| Formula | Space group | Case | Theory | Remark | Result | lab value |
|---|---|---|---|---|---|---|
| Ti | R-3m | - | DFT (r2SCAN) | - | mean density of states in a window of roughly ±0.2 eV centred on E_F 1.083 states/eV per atom; mean magnitude of the group velocity on the Fermi surface 2.953 10⁵ m/s | - |
| CuIn2Ni2Pd | No. 156 | - | DFT (PBEsol) | - | mean density of states in a window of roughly ±0.2 eV centred on E_F 0.532 states/eV per atom | - |
| Al4MoNi5 | No. 123 | under biaxial strain of +0.5% in the (001) plane | MS2 | - | mean density of states in a window of roughly ±0.2 eV centred on E_F 0.614 states/eV per atom | - |
| Ca2InLaSi | No. 107 | under biaxial strain of -0.5% in the (001) plane | v2-sregTM | - | mean density of states in a window of roughly ±0.2 eV centred on E_F 0.994 states/eV per atom | - |
| In4Se3S2 | C2/m | - | DFT-LDA | - | mean density of states in a window of roughly ±0.2 eV centred on E_F 0.256 states/eV per atom | - |
| Pt2B | Pnnm | - | SCAN | - | mean density of states in a window of roughly ±0.2 eV centred on E_F 0.245 states/eV per atom | - |
| Mn3Ge | Pm-3m | +3% uniaxial strain along [001], other dimensions held | DFT (r2SCAN) | - | mean density of states in a window of roughly ±0.2 eV centred on E_F 0.633 states/eV per atom; mean magnitude of the group velocity on the Fermi surface 3.025 10⁵ m/s; spin polarization near E_F -37.67 %; maximum site-projected spin moment 3.153 μB | unstrained Mn3Ge (hexagonal, P63/mmc): ordered moment = 2 μB (for Mn, neutron diffraction) |
| B4TaW3 | No. 38 | under biaxial strain of +3% in the (100) plane | SCAN | - | mean density of states in a window of roughly ±0.2 eV centred on E_F 0.331 states/eV per atom | - |
| NbN | Fm-3m | at 1.5 GPa | DFT (r2SCAN) | doubtful | mean density of states in a window of roughly ±0.2 eV centred on E_F 0.431 states/eV per atom | - |
| Co4NiTi | No. 216 | - | mBEEF | doubtful | mean density of states in a window of roughly ±0.2 eV centred on E_F 1.079 states/eV per atom; spin polarization near E_F -69.22 %; maximum site-projected spin moment 1.678 μB | - |
| In2RuAlO6 | R-3 | on the lattice of Bi2RuAlO6 | DFT (r2SCAN) | - | mean density of states in a window of roughly ±0.2 eV centred on E_F 0.200 states/eV per atom; spin polarization near E_F -99.23 %; maximum site-projected spin moment 0.835 μB | - |
| TiMoCN | R3m | - | TPSS | - | mean density of states in a window of roughly ±0.2 eV centred on E_F 0.390 states/eV per atom; mean magnitude of the group velocity on the Fermi surface 5.267 10⁵ m/s | - |
| Rh8V | No. 139 | pressure: 6 GPa | DFT (r2SCAN) | - | mean density of states in a window of roughly ±0.2 eV centred on E_F 0.987 states/eV per atom | - |
| LiAlSn2O6 | Pmm2 | - | DFT (PBEsol) | - | mean density of states in a window of roughly ±0.2 eV centred on E_F 0.090 states/eV per atom | - |
| Pt4BSi | C2/m | - | hybrid DFT (HSE06) | - | mean density of states in a window of roughly ±0.2 eV centred on E_F 0.116 states/eV per atom | - |
| BaN2Zr | No. 166 | - | r2SCAN+rVV10 | - | mean density of states in a window of roughly ±0.2 eV centred on E_F 0.085 states/eV per atom | - |
| NiPdSn | No. 129 | - | PBEsol+SOC | - | mean density of states in a window of roughly ±0.2 eV centred on E_F 0.260 states/eV per atom | - |
| MoRu5 | Cmmm | at 6 GPa | DFT (r2SCAN) | - | mean density of states in a window of roughly ±0.2 eV centred on E_F 1.041 states/eV per atom | - |
| Au2BiSr2 | No. 71 | - | vdW-DF2 | - | mean density of states in a window of roughly ±0.2 eV centred on E_F 0.404 states/eV per atom | - |
| ordered Sn0.5Ge0.5 | No. 38 | - | AM05 | - | mean density of states in a window of roughly ±0.2 eV centred on E_F 0.394 states/eV per atom | - |
| GaPd6W | No. 123 | under biaxial strain of +2% in the (100) plane | DFT (PBEsol) | - | mean density of states in a window of roughly ±0.2 eV centred on E_F 0.691 states/eV per atom; energy relative to the unstrained structure 8.842 meV atom⁻¹; average in-plane normal stress (+ tensile, − compressive) 4.856 GPa | - |
| SnGe7C2 | I-4m2 | - | DFT (r2SCAN) | - | mean density of states in a window of roughly ±0.2 eV centred on E_F 0.167 states/eV per atom | - |
| Te2Zr3 | No. 139 | under biaxial strain of +1.5% in the (001) plane | MS-PBEl | - | mean density of states in a window of roughly ±0.2 eV centred on E_F 0.498 states/eV per atom | - |
| Ag2PdZn2 | No. 166 | - | DFT (r2SCAN) | - | mean density of states in a window of roughly ±0.2 eV centred on E_F 0.230 states/eV per atom | - |
| delta-Al3Ni2 | - | - | LDA (VWN) | - | mean density of states in a window of roughly ±0.2 eV centred on E_F 0.259 states/eV per atom | - |
| post-perovskite ferric oxide | No. 63 | - | DFT (PBEsol) | - | mean density of states in a window of roughly ±0.2 eV centred on E_F 0.854 states/eV per atom; spin polarization near E_F -90.06 %; maximum site-projected spin moment 3.713 μB | Fe2O3 (α, R-3c): ordered moment = 4.9 μB (for Fe, 4.2 K) |
| Al3Au2 | No. 164 | - | DFT (r2SCAN) | - | mean density of states in a window of roughly ±0.2 eV centred on E_F 0.260 states/eV per atom | - |
| ReS4W | No. 187 | - | DFT-LDA | - | mean density of states in a window of roughly ±0.2 eV centred on E_F 0.599 states/eV per atom | - |
| Mo3Pt4Co | Cmm2 | - | DFT (PBEsol) | - | mean density of states in a window of roughly ±0.2 eV centred on E_F 0.903 states/eV per atom; G_VRH 111.7 GPa; polycrystalline Young's modulus (Hill) 296.1 GPa; Poisson's ratio from the Hill-averaged bulk and shear moduli 0.326; polycrystalline longitudinal sound velocity 5.177 km s⁻¹; v_t (polycrystal) 2.632 km s⁻¹ | - |
| AsGa2In2N3 | No. 156 | +1.6% strain applied along the [0001] axis | DFT (r2SCAN) | - | mean density of states in a window of roughly ±0.2 eV centred on E_F 0.083 states/eV per atom; energy relative to the unstrained structure 2.471 meV atom⁻¹; uniaxial stress (+ tensile, − compressive) 2.940 GPa | - |
| OsV2 | No. 164 | - | DFT (r2SCAN) | - | mean density of states in a window of roughly ±0.2 eV centred on E_F 0.586 states/eV per atom; mean magnitude of the group velocity on the Fermi surface 4.975 10⁵ m/s | - |
| MoSi2 | Cmcm | - | OFR2 | - | mean density of states in a window of roughly ±0.2 eV centred on E_F 0.381 states/eV per atom | - |